Computed values

At the MACE-MPA-0 (machine-learned potential) level, intermetallic Pt$_{3}$Cd$_{3}$In$_{2}$ (Pmm2) (under uniaxial strain of -1.5% in the [010] direction) shows a ΔE vs. the undeformed cell of 1.048 meV per atom and an axial stress under uniaxial loading (tensile positive) of -1.242 GPa.
At the r²SCAN level, the indium gallium aluminum antimonide InGa$_{4}$AlSb$_{6}$ (Cm) ((001) biaxial strain, ε = +1.5%) shows a ΔE vs. the undeformed cell of 3.896 meV per atom and a mean in-plane normal stress in the tension-positive convention of 1.400 GPa.
According to PBEsol, the sodium copper oxide Na$_{3}$CuO$_{3}$ (P4$_{2}$/mnm) ((110) biaxial strain, ε = -1.5%) has a ΔE vs. the undeformed cell of 2.786 meV per atom and a mean in-plane normal stress in the tension-positive convention of -2.090 GPa.
At the PBEsol level, the yttrium indium gallium nitride Y$_{2}$InGa$_{3}$N$_{6}$ (P31m) (under biaxial strain of -3% in the (0001) plane, other dimensions fixed) shows a ΔE vs. the undeformed cell of 25.47 meV per atom and a mean in-plane normal stress in the tension-positive convention of -10.07 GPa.
According to LDA, GaB$_{2}$N$_{2}$As (Cm) ((001) biaxial strain, ε = +2.4%) has a ΔE vs. the undeformed cell of 13.29 meV per atom and a mean in-plane normal stress in the tension-positive convention of 8.966 GPa.
At the LDA level, Ga$_{2}$Al$_{2}$P$_{3}$As (Amm2) (under uniaxial strain of -2.4% in the [010] direction) shows a ΔE vs. the undeformed cell of 5.062 meV per atom and an axial stress under uniaxial loading (tensile positive) of -3.341 GPa.
At the PBEsol level, a free-standing 2D crystal of ordered In$_{0.5}$Ga$_{0.5}$Se (uniaxial ε = +0.8% along the shortest lattice translation) shows a ΔE vs. the undeformed cell of 0.347 meV per atom and a 2D uniaxial stress σ (positive in tension) of 0.429 N/m.
At the GFN1-xTB (tight binding) level, InGa$_{5}$P$_{3}$As$_{3}$ (Pm) (under uniaxial strain of -4.5% in the [100] direction, other dimensions fixed) shows a ΔE vs. the undeformed cell of 17.34 meV per atom and an axial stress under uniaxial loading (tensile positive) of -5.471 GPa.
At the GFN1-xTB (tight binding) level, the cobalt nickel silicide CoNiSi$_{4}$ (R$\bar{3}$m) ((0001) biaxial strain, ε = -2%) shows a ΔE vs. the undeformed cell of 6.630 meV per atom and a mean in-plane normal stress in the tension-positive convention of -3.844 GPa.
According to PBE, kesterite CZTS (under uniaxial strain of +1.6% in the [001] direction) has a ΔE vs. the undeformed cell of 0.776 meV per atom and an axial stress under uniaxial loading (tensile positive) of 0.810 GPa.
According to PBE, InAlPSb (Pmm2) (applied [010]–[100] shear of +3%) has a ΔE vs. the undeformed cell of 1.607 meV per atom and a shear stress τ of 0.618 GPa.
At the PET-OMAD-S (machine-learned potential) level, a sheet of TiSSe (+1.2% biaxial strain in its plane) shows a ΔE vs. the undeformed cell of 2.230 meV per atom and a mean normal membrane stress (tension positive) of 0.882 N/m.